Calculated properties

Task: estimate the rev-vdW-DF2 result for a 6-atom Fe cluster on monolayer WS2 (lowest form found, unreacted with the surface) (remark: the same calculation in r2SCAN+rVV10 missed its lab check; a cluster changed between flat and heaped in this method; the flat form isn't level).
Answer: cluster binding energy per atom vs. separated adatoms on the surface (positive = bound) 1.17 eV, dissociation energy for loss of one atom as an isolated adatom 2.03 eV, formation energy per atom relative to the bulk metal 1.91 eV and binding energy per atom relative to free atoms (positive = bound) 3.13 eV

Q: What does r2SCAN with semicore states give for an O atom (bonded to 1 Ga and 2 Zn at 1.90 to 1.91 Å) in amorphous Ga-Zn oxide (Ga:Zn = 2:1) (defect-free, quenched sample 6) (remark: such values missed their lab check; a learned potential made the glass)?
A: The nuclear quadrupole coupling constant C_Q of ¹⁷O is 5.62 MHz.

Q: What does r2SCAN+rVV10 give for one NO molecule in amorphous SiO2 of low density (at one cell's bottleneck, in a ring of 9 Si and 9 O atoms, centred 2.59 Å from the nearest atom of the undisturbed glass, closest contact O to O 2.72 Å) (remark: not checked against measurements; the glass is a bond-switching model; the search can miss sites where the gas takes an electron or reacts)?
A: The permeation barrier (highest point on the lowest-barrier path through the glass, relative to the free gas) is -0.14 eV, the diffusion barrier (highest point on the lowest-barrier path through the glass, relative to the lowest-energy site) is 0.14 eV and the zero-point energy (ZPE) correction to the energy barrier for permeation is 0.02 eV.

Q: What does RPBE//rev-vdW-DF2 give for the elementary step CCCHCHO* + O* → CCCHCO* + OH* on Ir(100) (remark: not checked against measurements)?
A: The reaction energy at infinite separation of the adsorbed species is -0.47 eV.

Q: What does r²SCAN give for Re substituting for Al in alpha-Al$_2$O$_3$ (No. 167) (charge -2, atom: Al with 6 O at 1.90 to 1.97 Å, 2.5 Å from the defect)?
A: The Al Bader charge q (ground state) is 2.50 e and the defect-induced change in the Bader charge on aluminum is -0.01 e.

Task: estimate the r2SCAN+rVV10 result for the reaction Ga-O + NH3 → Ga-NH2 + H-O of one molecule with one Ga-O bond in amorphous Ga2O3 (at one 1.84 Å bond picked as typical, with the attacked Ga bonded to 4 O, and the leaving O to 3 Ga at angles of 114° and 114° to the bond, with the molecule beside it, before it reacts) (remark: a learned potential made the glass; other bonds change too).
Answer: Ga(attacked)–O(leaving) distance 1.85 Å, distance between the attacked Ga and the N of the molecule 3.77 Å, distance of the transferred hydrogen atom from the molecule's nitrogen atom 1.02 Å and distance of the transferred hydrogen atom from the leaving oxygen atom 3.34 Å

Q: What does HSE06 give for a F interstitial complexed with Zr substituting for In in cubic In$_2$O$_3$ (global-minimum configuration found for each charge state) (remark: not checked against measurements)?
A: The relaxation volume in charge state 0 is 5.4 Å³, the biaxial strain coefficient of the defect formation energy ((001) plane, tensile positive), lowest value over all orientations, charge state 0 is -63 meV/%, the (dE_f/dε_∥)_max over orientations, (001) biaxial strain, tension positive, q = 0 is -54 meV/%, the strain sensitivity of the defect formation energy under [110] uniaxial tensile stress, signed minimum over orientations (q = 0) is -41 meV/% and the rate of change of the formation energy with uniaxial-stress tensile strain along [110], q = 0, highest value over orientations is 2 meV/%.

Q: What does ωB97M-V//ωB97X-D3(BJ) give for the gas-phase dissociation S(OEt)2⁺ → S(OEt)⁺ + OEt (remark: not checked against measurements; a structure keeps a stray imaginary mode)?
A: The energy change on dissociation at 0 K is 3.47 eV.

Q: What does HSE06 on r2SCAN geometries give for an O atom (bonded to 2 In and 1 Ga; 3.85 Å from the defect) at an O vacancy with one H 3.7 Å away (charge -1; as H on metal; the missing O was bonded to 1 In, 1 Ga and 1 Zn; the metals nearest to the vacant site are In at 2.2 Å, In at 2.6 Å, Ga at 3.3 Å, Zn at 3.6 Å and Ga at 3.8 Å) in amorphous InGaZnO_x (In/Ga/Zn molar ratio 2/1/1) (remark: such values missed their lab check; a learned potential made the glass; it may ionize in a larger cell; metals trap two of the electrons, and in HSE06 such forms are almost never as stable as charge +1; includes a lasting rearrangement of the glass)?
A: The nuclear quadrupole coupling constant C_Q of ¹⁷O is 5.04 MHz.

Q: What does LAK on r2SCAN geometries give for a Ga atom (bonded to 5 O; 3.70 Å from the defect) at interstitial H (charge -1; as H on metal; nearest metals Zn at 1.7 Å, Ga at 1.7 Å, Zn at 2.5 Å, Ga at 2.9 Å and Ga at 3.1 Å) in gallium zinc oxide (amorphous, 5 Ga per 1 Zn) (remark: such values missed their lab check; a learned potential made the glass; usually not the lowest form at this charge)?
A: The C_Q(⁷¹Ga) is 14.7 MHz.

Q: What does HSE06 on r2SCAN geometries give for an O atom (bonded to 3 In; 2.96 Å from the defect) at interstitial H (charge -1; as H on metal; nearest metals In at 1.8 Å, In at 2.1 Å, In at 2.8 Å, In at 3.1 Å and In at 3.2 Å) in amorphous In-Zn oxide (In:Zn = 5:1) (remark: such values missed their lab check; a learned potential made the glass; usually not the lowest form at this charge)?
A: The nuclear quadrupole coupling constant C_Q of ¹⁷O is 5.41 MHz.

Q: What does r2SCAN+rVV10 give for the reaction N(g) → N(surface) on Ru(10-10) slab, initially bare, with N surface coverage of 1.1 atoms per square nanometre (0.92 nm² surface cell) (remark: this method missed its lab check; r2SCAN+rVV10's magnetism here may be an artefact)?
A: The mean energy of reaction for building up this coverage from zero is -5.56 eV.

Q: What does r2SCAN molecular dynamics give for one impact of a neutral 25 eV Ar atom on fluorinated m-HfO$_2$(-111) holding 18.3 F/nm², after 4.6/nm² exchanges of O for 2 F (perpendicular impact, aimed 0.85 Å laterally from a F atom lying 2.1 Å beneath the top and 1.61 Å from a Hf atom 2.9 Å beneath the top, 0 K slab) (remark: one trajectory, not a mean)?
A: The maximum depth d$_{max}$ of Ar below the topmost host atom (negative above it) is 2.45 Å, the minimum over time of the distance from the projectile to the nearest F atom is 1.67 Å, the minimum over time of the distance from the projectile to the nearest Hf atom is 2.16 Å and the minimum over time of the distance from the projectile to the nearest O atom is 2.77 Å.

Task: estimate the PBEsol on r2SCAN geometries result for diffusion of interstitial W in NiSi$_2$ (No. 225) (remark: not checked against measurements).
Answer: 3D migration barrier 5.45 eV and transition-state solution energy of W, highest saddle, vs. elemental bulk W 6.19 eV

Task: estimate the HSE06 result for Ge on Al's site next to Li on Al's site in wurtzite AlN (P63mc) (charge 0, spin 1/2, about Cs symmetry, nucleus: Al with 4 N at 1.87 to 1.90 Å, 1.89 Å from the atom with the most spin) (remark: the isotropic part lacks core polarization).
Answer: aluminum-27 A-tensor principal value closest to zero -25.2 MHz, ²⁷Al principal hyperfine constant A$_{ii}$ (middle in magnitude) -28.0 MHz and principal ²⁷Al hyperfine coupling of largest magnitude -28.9 MHz

Task: estimate the r2SCAN+rVV10 result for the reaction SiCl4 → SiCl3* + Cl* (dissociative adsorption) on bare anatase TiO$_2$(101) (1.16 nm² supercell).
Answer: vibrational zero-point contribution to the energy barrier from the adsorbed state -0.02 eV, ΔZPE‡ relative to the separated reactants 0.00 eV, ΔZPE of adsorption prior to reaction 0.02 eV and ΔZPE of reaction from the separated reactants to the product 0.02 eV

Q: What does r²SCAN give for Co substituting for Al at the coincidence interface of Al3Sc(111) with N-terminated WC-type TaN(0001) (most stable site, one solute atom per 0.87 nm², matched at 1:4 surface cells, rotated by 0°, TaN strained by -1.6% and -1.6%) (remark: an idealized interface, with no sites tried inside the TaN)?
A: The distance from the Co solute to the nearest Sc atom is 2.71 Å, the distance from the Co solute to the nearest Al atom is 2.77 Å, the Bader charge on the Co solute atom is -1.14 e, the Hirshfeld magnetic moment of the Co solute is 1.38 μB and the Voronoi volume of the Co solute is 16.0 Å³.

Q: What does harmonic transition-state theory on r2SCAN+rVV10//rev-vdW-DF2 give for Al(CH$_3$)$_2$* + CuCl* -> Al(CH$_3$)$_2$Cl* + Cu* on Al/Cu-terminated η2 CuAl (001) (lattice parameters b < c < a) (remark: the same calculation in rev-vdW-DF2 missed its lab check on barriers)?
A: The log10 k$_{fwd}$ (s⁻¹ per site, unit coverages) at 200 °C is 10.4, the log10 k$_{fwd}$ (s⁻¹ per site, unit coverages) at 300 °C is 10.9, the log10 k$_{fwd}$ (s⁻¹ per site, unit coverages) at 400 °C is 11.2 and the log10 k$_b$ (s⁻¹ per site, unit coverages) at 300 °C is 12.4.

Q: What does HSE06 on r2SCAN geometries give for a Zn atom (bonded to 4 O; 3.84 Å from the defect) at an O vacancy with one H 2.0 Å away (charge -1; as H on metal; the missing O was bonded to 1 In and 2 Ga; the metals nearest to the vacant site are Ga at 1.5 Å, In at 1.6 Å, Ga at 2.3 Å, Ga at 3.3 Å and Zn at 3.6 Å) in amorphous In-Ga-Zn oxide (In:Ga:Zn = 1:4:1) (remark: such values missed their lab check; a learned potential made the glass; metals trap two of the electrons, and in HSE06 such forms are almost never as stable as charge +1)?
A: The ⁶⁷Zn quadrupole coupling constant (C_Q) is 30.1 MHz.

Task: estimate the RPBE//rev-vdW-DF2 result for the elementary step SiF$_3$N(CH$_3$)$_2$* → N(CH$_3$)$_2$* + SiF$_3$* over silicon-terminated ZrSi$_2$(021) indexed with c < a < b (remark: DFT didn't follow the whole path).
Answer: energy of the activated complex relative to the reactant in the gas phase 1.24 eV

Q: What does PBEsol at r2SCAN's lattice give for Zr on Y's site next to interstitial O in cubic Y2O3 (Ia-3) (charge +1, C1 symmetry, local vibrational mode: the only one, mainly a stretch of O-O) (remark: its lab check passed, but had no case like this)?
A: The harm. freq. is 911 cm-1.

Q: What does BEEF-vdW on rescaled rev-vdW-DF2 geometries give for O(ads) on the (Al,Rh)-terminated (110) face of RhAl (oxygen in the energetically favored site, area density 1.3 nm⁻²) (remark: the same calculation in rev-vdW-DF2 missed its lab check on pure metals)?
A: The energy of adsorption per O atom from H$_2$O gas with release of H$_2$ gas (negative for an exothermic process) is -0.60 eV.

Q: What does r²SCAN give for an O atom (bonded to 4 In; 2.86 Å from the defect) at interstitial H (charge -1; as a hydroxyl; nearest metals Ga at 2.4 Å, Zn at 2.5 Å, In at 2.6 Å, In at 2.8 Å and In at 2.9 Å) in amorphous InGaZnO_x (In/Ga/Zn molar ratio 3/1/1) (remark: not checked against measurements; a learned potential made the glass; it may ionize in a larger cell; metals trap two of the electrons, and in HSE06 such forms are almost never as stable as charge +1; includes a lasting rearrangement of the glass; without the cell's charged background, about 0.2 eV higher per unit of positive charge; with the core hole its sign may differ)?
A: The O 1s XPS binding energy shift (initial-state approximation) referenced to the mean of all O sites in the defect-free film is 0.67 eV and the O 1s binding energy shift in the initial-state approximation, relative to the same atom without the defect is 0.06 eV.

Q: What does harmonic transition-state theory on optB88-vdW//rev-vdW-DF2 give for BI$_3$(ads) → BI$_2$(ads) + I(ads) on the Mo(321) surface (remark: the same calculation in rev-vdW-DF2 missed its lab check on barriers; an adsorbate has partly split; the saddle is mainly another motion than the bond's breaking; a reactant or product has no intact minimum; further bonds break past the saddle)?
A: The 200 °C forward rate constant, log10(k/s⁻¹) is 10.6, the 300 °C forward rate constant, log10(k/s⁻¹) is 11.0 and the 400 °C forward rate constant, log10(k/s⁻¹) is 11.2.

Q: What does PBEsol ΔSCF on r2SCAN+rVV10 geometries give for an O atom (in C3NiO3; bonded to C; one of 3 alike) of the adsorbed product of the step Ni(CO)4 → Ni(CO)3* + CO on Si$_3$N$_4$(0001) (β phase, NH$_2$: 6.0 nm⁻², NH: 6.0 nm⁻²) (at a coverage of 0.67/nm²) (remark: not checked against measurements; the product may have lower forms; less sure, as electrons probably drifted into a level that the hole pulls down)?
A: The O 1s binding energy shift relative to O bonded to C in gas-phase Ni(CO)$_4$ is -2.77 eV.

Task: estimate the r2SCAN+rVV10 result for m-phase ZrO$_2$ (P21/c) containing yttrium at 6.25% and vanadium at 6.25% of all cations (fully relaxed, single Zr$_{28}$Y$_2$V$_2$O$_{64}$ SQS) (remark: not checked against measurements).
Answer: energy difference from the polar Pca2_1 phase, E − E(Pca2_1) -22.4 meV per formula unit

Task: estimate the ωB97M-V/SMD//B3LYP-D4 result for HF-induced splitting of Si(GeH$_3$)$_3$-GeH$_3$ (SiGe model cluster) at its Si–Ge bond with H$_3$O⁺ as co-reactant under aqueous conditions (3 more waters included explicitly, 1 mol dm⁻³ etchant with its components already associated, proceeds directly with no adduct) (remark: this method missed its lab check; ωB97M-V's barriers for Ge and SiGe are far above those from measured etch rates).
Answer: overall free-energy barrier ΔG‡ (25 °C, largest climb from the reactants or any earlier minimum) 143.3 kJ/mol and log10 k (Eyring, per bond, k in s⁻¹, 25 °C, 1 M preassociated etchant) -12.3

Task: estimate the RPBE on r2SCAN geometries result for iridium impurity atoms dissolved in TaSi$_2$ (No. 180) (chemical potentials bounded by the elemental phases or spontaneous vacancy formation, competing compounds not considered) (remark: the same calculation in r2SCAN missed its lab check).
Answer: activation energy for Si-vacancy-mediated diffusion at equilibrium under Ta-rich conditions, referenced to the most stable site 1.79 eV and activation energy for Si-vacancy-mediated diffusion at equilibrium under Si-rich conditions, referenced to the most stable site 3.32 eV

Q: What does RPBE//rev-vdW-DF2 give for HCl adsorbed on Al/Ir-terminated IrAl(110) precovered with 7.8 Cl per nm² (1.02 nm² cell) (remark: the same calculation in rev-vdW-DF2 missed its lab check on clean surfaces)?
A: The adsorbate binding energy (negative = attractive) is 0.04 eV and the adsorption energy relative to that on the clean surface (positive = destabilized) is 0.06 eV.

Q: What does HSE06 give for N substituting for O complexed with Mg substituting for Sc in cubic Sc$_2$O$_3$ (global-minimum configuration found for each charge state) (remark: the supercell may bias an open shell's anisotropy; not checked against measurements)?
A: The lowest principal value of the defect elastic dipole, q = +2, Fermi energy at the valence-band maximum (expansion positive) is 1.1 eV, the elastic dipole tensor, middle principal component, q = +2, E$_F$ at VBM, positive if the defect expands the lattice is 7.8 eV and the highest principal component of the elastic dipole tensor, P$_{max}$ (charge state +2, Fermi level at the valence band maximum, positive for expansion of the host) is 9.8 eV.

Q: What does LC-ωPBE-D3(BJ)/SMD//B3LYP-D4 give for H$_2$O$_2$ oxidation of the Ge–Ge linkage of GeH$_2$(GeH$_3$)-GeH$_3$ (a molecular model of germanium) in water (6 additional explicit water molecules, 1 M etchant, single-step oxidation) (remark: this method missed its lab check; the change with temperature is unreliable; ωB97M-V's barriers for Ge and SiGe are far above those from measured etch rates)?
A: The log10(k$_{Eyring}$/s⁻¹) per bond at 80 °C with 1 mol/L etchant is -18.8.

Task: estimate the HISS result for a vacant Zn site complexed with Ga substituting for Zn in ZnO (total spin moment of 2 μB in the +1 charge state and 1 μB in the 0 charge state) (remark: from an extrapolated curve; such barriers missed their lab check, and real ones can be far lower).
Answer: ΔE$_b$ for electron capture, q = +1 (classical, from potential energy curves along the configuration coordinate) 0.40 eV and classical hole capture barrier at charge 0 from the configuration coordinate diagram 0.00 eV